Calculated properties

aqueous cleavage of the Si-As bond of SiH2(OH)-AsH2 (a cluster model of arsenic-doped silicon) by OH⁻, 3 additional explicit water molecules, 1 M etchant, associative mechanism by ωB97M-V/SMD//B3LYP-D4 (remark: this method missed its lab check) -> Gibbs energy of the reactant complex relative to the separated reactants (25 °C) -11.8 kJ/mol, Gibbs energy of the first transition state relative to the separated reactants (Si-O forms and H transfer, 25 °C) 40.5 kJ/mol, Gibbs energy of the first intermediate relative to the separated reactants (adduct, 25 °C) -1.0 kJ/mol, Gibbs energy of the second intermediate relative to the separated reactants (with the bond broken and a new group on the center, 25 °C) -38.0 kJ/mol, Gibbs energy of the third transition state relative to the separated reactants (H transfer, 25 °C) -17.2 kJ/mol, Gibbs energy of the product complex relative to the separated reactants (25 °C) -76.0 kJ/mol
hydrolysis of the Si–H bond of Si(OH)$_{3}$-H in water, in neat water with 3 additional explicit waters, associative route by LC-ωPBE-D3(BJ)/SMD//B3LYP-D4 (remark: this method missed its lab check) -> Gibbs energy of the reactant complex relative to the separated reactants (25 °C) 13.2 kJ/mol, Gibbs energy of the first transition state relative to the separated reactants (Si-O forms and 2 H transfers, 25 °C) 87.3 kJ/mol, Gibbs energy of the intermediate relative to the separated reactants (adduct, 25 °C) 87.9 kJ/mol, Gibbs energy of the second transition state relative to the separated reactants (Si-H breaks and H transfer, 25 °C) 105.9 kJ/mol, Gibbs energy of the product complex relative to the separated reactants (25 °C) -67.1 kJ/mol
aqueous oxidation of the Si-H bond of Si(AsH2)(SiH3)(OH)-H (a cluster model of silicon with arsenic) by H2O2, stepwise oxidation mechanism, 3 additional explicit waters, etchant concentration 1 mol/L by r2SCAN-D4/SMD//B3LYP-D4 (remark: this method missed its lab check) -> Gibbs energy of the reactant complex relative to the separated reactants (25 °C) 14.5 kJ/mol, Gibbs energy of the intermediate relative to the separated reactants (adduct, 25 °C) 55.0 kJ/mol, Gibbs energy of the second transition state relative to the separated reactants (H-O forms, Si-H breaks, O-O breaks and H transfer, 25 °C) 69.3 kJ/mol, Gibbs energy of the product complex relative to the separated reactants (25 °C) -423.9 kJ/mol
zinc–oxygen bond breaking in Zn(OH)(H$_{2}$O)$_{2}$–OZn(OH)(H$_{2}$O)$_{2}$ on reaction with HBr in water (cluster model of an oxide of indium, gallium, zinc or tin, for example IGZO or ITO), 3 additional explicit water molecules, 1 M preassociated etchant, incoming ligand binds to the metal first by r2SCAN-D4/SMD//B3LYP-D4 (remark: this method missed its lab check; includes the metal's uptake of water; the metal may hold too few waters; forms with a further bridge, which can be much lower, were left out) -> Gibbs energy of the reactant complex relative to the separated reactants (25 °C) -60.4 kJ/mol, Gibbs energy of the first transition state relative to the separated reactants (Zn-Br forms and Zn-O breaks, 25 °C) -42.7 kJ/mol, Gibbs energy of the intermediate relative to the separated reactants (with the bond whole and a new group other than water on the metal, 25 °C) -86.9 kJ/mol, Gibbs energy of the second transition state relative to the separated reactants (Zn-O forms and Zn-O breaks, 25 °C) -50.8 kJ/mol, Gibbs energy of the product complex relative to the separated reactants (25 °C) -76.5 kJ/mol
oxidative reaction of H$_{2}$O$_{2}$ with the Si–H bond of Si(GeH$_{3}$)$_{2}$(OH)–H (a molecular model of SiGe) in aqueous medium, stepwise oxidation mechanism, 3 additional explicit waters, etchant concentration 1 mol/L by PBE0-D3(BJ)/SMD//B3LYP-D4 (remark: this method missed its lab check) -> Gibbs energy of the reactant complex relative to the separated reactants (25 °C) 17.6 kJ/mol, Gibbs energy of the intermediate relative to the separated reactants (adduct, 25 °C) 81.6 kJ/mol, Gibbs energy of the second transition state relative to the separated reactants (H-O forms, Si-H breaks, O-O breaks and H transfer, 25 °C) 103.3 kJ/mol, Gibbs energy of the product complex relative to the separated reactants (25 °C) -418.0 kJ/mol
aqueous oxidation of the Si-C bond of Si(OH)3-CH2SiH3 (a cluster model of SiC or SiCO) by HO2⁻, stepwise oxidation mechanism, 3 additional explicit waters, etchant concentration 1 mol/L by PBE0-D3(BJ)/SMD//B3LYP-D4 (remark: this method missed its lab check) -> Gibbs energy of the reactant complex relative to the separated reactants (25 °C) -15.6 kJ/mol, Gibbs energy of the first transition state relative to the separated reactants (Si-O forms, 25 °C) 36.3 kJ/mol, Gibbs energy of the intermediate relative to the separated reactants (adduct, 25 °C) 25.3 kJ/mol, Gibbs energy of the second transition state relative to the separated reactants (C-O forms, Si-C breaks, O-O breaks and H transfer, 25 °C) 98.9 kJ/mol, Gibbs energy of the product complex relative to the separated reactants (25 °C) -307.3 kJ/mol
aqueous cleavage of the Ti-N bond of Ti(NH2)3-NHTi(NH2)3 (a cluster model of a nitrogen-rich nitride of Ti) by H2O2 (keeping its O-O bond), 3 additional explicit waters, etchant concentration 1 mol/L, via initial coordination of the entering group to the metal by r2SCAN-D4/SMD//B3LYP-D4 (remark: this method missed its lab check; includes the metal's uptake of water; the metal may hold too few waters; forms with a further bridge, which can be much lower, were left out) -> Gibbs energy of the reactant complex relative to the separated reactants (25 °C) -361.2 kJ/mol, Gibbs energy of the first intermediate relative to the separated reactants (with the bond whole and a new group other than water on the metal, 25 °C) -379.5 kJ/mol, Gibbs energy of the second transition state relative to the separated reactants (H transfer, 25 °C) -384.9 kJ/mol, Gibbs energy of the second intermediate relative to the separated reactants (with the bond whole and a new group other than water on the metal, 25 °C) -416.8 kJ/mol, Gibbs energy of the third transition state relative to the separated reactants (Ti-N breaks, 25 °C) -379.8 kJ/mol, Gibbs energy of the product complex relative to the separated reactants (25 °C) -483.7 kJ/mol
Ge-Ge bond cleavage by NH$_{3}$ in the germanium cluster model Ge(GeH$_{3}$)(OH)$_{2}$-GeH$_{3}$ in water, direct reaction in 1 M etchant without forming an adduct, 3 extra explicit solvent waters by PBE0-D3(BJ)/SMD//B3LYP-D4 (remark: this method missed its lab check) -> Gibbs energy of the reactant complex relative to the separated reactants (25 °C) 14.9 kJ/mol, Gibbs energy of the first transition state relative to the separated reactants (Ge-N forms and Ge-Ge breaks, 25 °C) 119.4 kJ/mol, Gibbs energy of the intermediate relative to the separated reactants (with the bond broken and a new group on the center, 25 °C) 112.6 kJ/mol, Gibbs energy of the second transition state relative to the separated reactants (H transfer, 25 °C) 122.7 kJ/mol, Gibbs energy of the product complex relative to the separated reactants (25 °C) 37.5 kJ/mol
the aqueous cleavage of the Si-N bond of Si(NHSiH3)2(OH)-NHSiH3 (a cluster model of silicon nitride) by H2F3⁻, 3 further explicit waters, etchant at 1 mol/L, associative path by r2SCAN-D4/SMD//B3LYP-D4 (remark: this method missed its lab check) -> Gibbs energy of the reactant complex relative to the separated reactants (25 °C) 9.1 kJ/mol, Gibbs energy of the first transition state relative to the separated reactants (Si-F forms, 25 °C) 35.8 kJ/mol, Gibbs energy of the intermediate relative to the separated reactants (adduct, 25 °C) -2.6 kJ/mol, Gibbs energy of the product complex relative to the separated reactants (25 °C) -54.1 kJ/mol
combined attack of HF and H$_{3}$O⁺ on a Si(OH)$_{2}$F-OSi(OH)$_{3}$ cluster representing SiO$_{2}$ with Si–O bond rupture in aqueous medium, with 3 extra water molecules treated explicitly, 1 mol L⁻¹ preassembled etchant, via an associative pathway by ωB97M-V/C-PCM//B3LYP-D4 (remark: this method missed its lab check) -> Gibbs energy of the reactant complex relative to the separated reactants (25 °C) 32.0 kJ/mol, Gibbs energy of the first transition state relative to the separated reactants (Si-F forms and H transfer, 25 °C) 43.6 kJ/mol, Gibbs energy of the first intermediate relative to the separated reactants (adduct, 25 °C) 35.6 kJ/mol, Gibbs energy of the second transition state relative to the separated reactants (H transfer, 25 °C) 32.4 kJ/mol, Gibbs energy of the second intermediate relative to the separated reactants (adduct, 25 °C) 27.7 kJ/mol, Gibbs energy of the third transition state relative to the separated reactants (Si-O breaks, 25 °C) 32.6 kJ/mol
Ga–As bond cleavage in Ga(OH)$_{2}$(H$_{2}$O)-AsH$_{2}$ (a cluster model of GaAs) by HBr in aqueous solution, 3 additional explicit water molecules, 1 M preassociated etchant, incoming ligand binds to the metal first by ωB97M-V/SMD//B3LYP-D4 (remark: this method missed its lab check; includes the metal's uptake of water; the metal may hold too few waters) -> Gibbs energy of the reactant complex relative to the separated reactants (25 °C) -28.2 kJ/mol, Gibbs energy of the first transition state relative to the separated reactants (Ga-Br forms, 25 °C) -14.2 kJ/mol, Gibbs energy of the first intermediate relative to the separated reactants (with the bond whole and a new group other than water on the metal, 25 °C) -44.6 kJ/mol, Gibbs energy of the second transition state relative to the separated reactants (H transfer, 25 °C) 34.0 kJ/mol, Gibbs energy of the second intermediate relative to the separated reactants (with the bond whole and a new group other than water on the metal, 25 °C) -5.7 kJ/mol, Gibbs energy of the product complex relative to the separated reactants (25 °C) -29.4 kJ/mol
the aqueous cleavage of the Si-Si bond of Si(SiH3)F2-SiH3 (a cluster model of silicon) by HO2⁻ (keeping its O-O bond), 3 further explicit waters, etchant at 1 mol/L, associative path by PBE0-D3(BJ)/SMD//B3LYP-D4 (remark: this method missed its lab check) -> Gibbs energy of the reactant complex relative to the separated reactants (25 °C) 26.0 kJ/mol, Gibbs energy of the intermediate relative to the separated reactants (adduct, 25 °C) -42.5 kJ/mol, Gibbs energy of the second transition state relative to the separated reactants (Si-O forms, Si-Si breaks and H transfer, 25 °C) 17.5 kJ/mol, Gibbs energy of the product complex relative to the separated reactants (25 °C) -127.6 kJ/mol
aqueous-phase attack of the H$_{2}$PO$_{4}$⁻ ion that cleaves the Si–N bond of SiF$_{3}$-N(SiH$_{3}$)$_{2}$ (a cluster representing silicon nitride), 3 additional explicit water molecules, 1 M etchant, associative mechanism by LC-ωPBE-D3(BJ)/SMD//B3LYP-D4 (remark: this method missed its lab check) -> Gibbs energy of the reactant complex relative to the separated reactants (25 °C) 29.5 kJ/mol, Gibbs energy of the first transition state relative to the separated reactants (Si-O forms, 25 °C) 35.3 kJ/mol, Gibbs energy of the first intermediate relative to the separated reactants (adduct, 25 °C) 32.7 kJ/mol, Gibbs energy of the second transition state relative to the separated reactants (H transfer, 25 °C) 30.4 kJ/mol, Gibbs energy of the second intermediate relative to the separated reactants (adduct, 25 °C) -25.5 kJ/mol, Gibbs energy of the third transition state relative to the separated reactants (Si-O forms, 25 °C) 9.2 kJ/mol
the aqueous cleavage of the Ge-O bond of GeCl(OH)2-OGeH3 (a cluster model of GeO2) by H2O2 (keeping its O-O bond), 3 further explicit waters, etchant at 1 mol/L, associative path by PBE0-D3(BJ)/SMD//B3LYP-D4 (remark: this method missed its lab check) -> Gibbs energy of the reactant complex relative to the separated reactants (25 °C) 12.3 kJ/mol, Gibbs energy of the first transition state relative to the separated reactants (Ge-O forms and H transfer, 25 °C) 41.2 kJ/mol, Gibbs energy of the first intermediate relative to the separated reactants (adduct, 25 °C) 36.1 kJ/mol, Gibbs energy of the second transition state relative to the separated reactants (H transfer, 25 °C) 38.2 kJ/mol, Gibbs energy of the second intermediate relative to the separated reactants (adduct, 25 °C) 37.2 kJ/mol, Gibbs energy of the third transition state relative to the separated reactants (Ge-O breaks, 25 °C) 51.8 kJ/mol
HF-induced Si–Si bond scission in the silicon model cluster SiH$_{2}$(OH)–SiH$_{2}$OH in the aqueous phase, 3 additional explicit water molecules, 1 M etchant, associative mechanism by ωB97M-V/C-PCM//B3LYP-D4 (remark: this method missed its lab check) -> Gibbs energy of the reactant complex relative to the separated reactants (25 °C) 24.0 kJ/mol, Gibbs energy of the first transition state relative to the separated reactants (Si-F forms, 25 °C) 59.4 kJ/mol, Gibbs energy of the first intermediate relative to the separated reactants (adduct, 25 °C) 53.6 kJ/mol, Gibbs energy of the second transition state relative to the separated reactants (Si-Si breaks, 25 °C) 62.5 kJ/mol, Gibbs energy of the second intermediate relative to the separated reactants (with the bond broken and a new group on the center, 25 °C) 47.5 kJ/mol, Gibbs energy of the third transition state relative to the separated reactants (4 H transfers, 25 °C) 64.0 kJ/mol
the aqueous cleavage of the Ge-H bond of Ge(OH)3-H by water, 3 further explicit waters, in pure water, associative path by DLPNO-CCSD(T)/CBS//B3LYP-D4 plus ωB97M-V/SMD solvation (remark: this method missed its lab check) -> Gibbs energy of the reactant complex relative to the separated reactants (25 °C) 15.9 kJ/mol, Gibbs energy of the intermediate relative to the separated reactants (adduct, 25 °C) 99.6 kJ/mol, Gibbs energy of the second transition state relative to the separated reactants (Ge-H breaks and H transfer, 25 °C) 160.9 kJ/mol, Gibbs energy of the product complex relative to the separated reactants (25 °C) 2.5 kJ/mol
aqueous SiH$_{2}$F-GeH$_{3}$ + OH⁻ reaction (Si–Ge cleavage, SiGe cluster model), 3 additional explicit water molecules, 1 M etchant, associative mechanism by DLPNO-CCSD(T)/CBS//B3LYP-D4 plus ωB97M-V/SMD solvation (remark: this method missed its lab check) -> Gibbs energy of the reactant complex relative to the separated reactants (25 °C) 35.8 kJ/mol, Gibbs energy of the first intermediate relative to the separated reactants (adduct, 25 °C) -16.6 kJ/mol, Gibbs energy of the second transition state relative to the separated reactants (Si-Ge breaks, 25 °C) -17.5 kJ/mol, Gibbs energy of the second intermediate relative to the separated reactants (with the bond broken and a new group on the center, 25 °C) -30.9 kJ/mol, Gibbs energy of the third transition state relative to the separated reactants (H transfer, 25 °C) -25.2 kJ/mol, Gibbs energy of the product complex relative to the separated reactants (25 °C) -103.6 kJ/mol
splitting of Si(OH)$_{3}$–CH$_{3}$ (a cluster mimicking low-k organosilica) at the Si–C bond by HF$_{2}$⁻ under aqueous conditions, 3 additional explicit water molecules, 1 M etchant, associative mechanism by ωB97M-V/C-PCM//B3LYP-D4 (remark: this method missed its lab check) -> Gibbs energy of the reactant complex relative to the separated reactants (25 °C) 8.5 kJ/mol, Gibbs energy of the first transition state relative to the separated reactants (Si-F forms, 25 °C) 65.6 kJ/mol, Gibbs energy of the intermediate relative to the separated reactants (adduct, 25 °C) 43.6 kJ/mol, Gibbs energy of the second transition state relative to the separated reactants (Si-C breaks and H transfer, 25 °C) 158.1 kJ/mol, Gibbs energy of the product complex relative to the separated reactants (25 °C) -96.6 kJ/mol
H$_{3}$PO$_{4}$-assisted hydrolysis of the Si–N bond in the SiCN cluster model Si(CH$_{3}$)$_{3}$-NHSiH$_{3}$ in aqueous solution, direct reaction in 1 M etchant without forming an adduct, 3 extra explicit solvent waters by LC-ωPBE-D3(BJ)/SMD//B3LYP-D4 (remark: this method missed its lab check) -> Gibbs energy of the reactant complex relative to the separated reactants (25 °C) 8.3 kJ/mol, Gibbs energy of the transition state relative to the separated reactants (Si-O forms, Si-N breaks and H transfer, 25 °C) 47.8 kJ/mol, Gibbs energy of the product complex relative to the separated reactants (25 °C) -24.8 kJ/mol
aqueous Si-N bond rupture in the Si(NHSiH$_{3}$)(OSiH$_{3}$)(OH)-NHSiH$_{3}$ cluster model of Si oxynitride with HF$_{2}$⁻ as the etching species, 3 additional explicit water molecules, 1 M etchant, associative mechanism by ωB97M-V/SMD//B3LYP-D4 (remark: this method missed its lab check) -> Gibbs energy of the reactant complex relative to the separated reactants (25 °C) 21.5 kJ/mol, Gibbs energy of the first transition state relative to the separated reactants (Si-F forms, 25 °C) 43.0 kJ/mol, Gibbs energy of the first intermediate relative to the separated reactants (adduct, 25 °C) 25.5 kJ/mol, Gibbs energy of the second transition state relative to the separated reactants (2 H transfers, 25 °C) 39.3 kJ/mol, Gibbs energy of the second intermediate relative to the separated reactants (adduct, 25 °C) 4.0 kJ/mol, Gibbs energy of the third intermediate relative to the separated reactants (adduct, 25 °C) 4.8 kJ/mol
aqueous cleavage of the In-O bond of In(OH)2(H2O)-OSn(OH)3 (a cluster model of an oxide of In, Ga, Zn or Sn, such as IGZO or ITO) by OH⁻, 3 more waters included explicitly, 1 mol dm⁻³ etchant, proceeds by hydrolysis by r2SCAN-D4/SMD//B3LYP-D4 (remark: this method missed its lab check; includes the metal's uptake of water; the metal may hold too few waters; forms with a further bridge, which can be much lower, were left out) -> Gibbs energy of the reactant complex relative to the separated reactants (25 °C) -134.2 kJ/mol, Gibbs energy of the transition state relative to the separated reactants (In-O breaks, 25 °C) -92.4 kJ/mol, Gibbs energy of the product complex relative to the separated reactants (25 °C) -101.1 kJ/mol
oxidation by aqueous peracetic acid (PAA) of the Si-H bond in silicon modeled as a SiH$_{2}$(SiH$_{3}$)-H cluster, stepwise oxidation mechanism, 3 additional explicit waters, etchant concentration 1 mol/L by LC-ωPBE-D3(BJ)/SMD//B3LYP-D4 (remark: this method missed its lab check) -> Gibbs energy of the reactant complex relative to the separated reactants (25 °C) 23.4 kJ/mol, Gibbs energy of the first transition state relative to the separated reactants (Si-O forms, 25 °C) 122.3 kJ/mol, Gibbs energy of the intermediate relative to the separated reactants (adduct, 25 °C) 104.2 kJ/mol, Gibbs energy of the second transition state relative to the separated reactants (H-O forms, Si-H breaks, O-O breaks and H transfer, 25 °C) 161.3 kJ/mol, Gibbs energy of the product complex relative to the separated reactants (25 °C) -393.6 kJ/mol
H$_{3}$PO$_{4}$-assisted hydrolysis of the Si–O bond in the SiO$_{2}$ cluster model Si(OSiH$_{3}$)$_{3}$-OSiH$_{3}$ in aqueous solution, direct reaction in 1 M etchant without forming an adduct, 3 extra explicit solvent waters by r2SCAN-D4/SMD//B3LYP-D4 (remark: this method missed its lab check) -> Gibbs energy of the reactant complex relative to the separated reactants (25 °C) 27.6 kJ/mol, Gibbs energy of the transition state relative to the separated reactants (Si-O forms, Si-O breaks and 4 H transfers, 25 °C) 83.0 kJ/mol, Gibbs energy of the product complex relative to the separated reactants (25 °C) 28.5 kJ/mol
Si-O bond cleavage in Si(OH)$_{3}$-OH by HF$_{2}$⁻ in aqueous solution, 3 additional explicit water molecules, 1 M etchant, associative mechanism by r2SCAN-D4/SMD//B3LYP-D4 (remark: this method missed its lab check) -> Gibbs energy of the reactant complex relative to the separated reactants (25 °C) -5.8 kJ/mol, Gibbs energy of the first transition state relative to the separated reactants (Si-F forms and H transfer, 25 °C) 40.2 kJ/mol, Gibbs energy of the first intermediate relative to the separated reactants (adduct, 25 °C) 22.7 kJ/mol, Gibbs energy of the second transition state relative to the separated reactants (2 H transfers, 25 °C) 23.9 kJ/mol, Gibbs energy of the second intermediate relative to the separated reactants (adduct, 25 °C) 18.9 kJ/mol, Gibbs energy of the third transition state relative to the separated reactants (Si-O breaks, 25 °C) 23.2 kJ/mol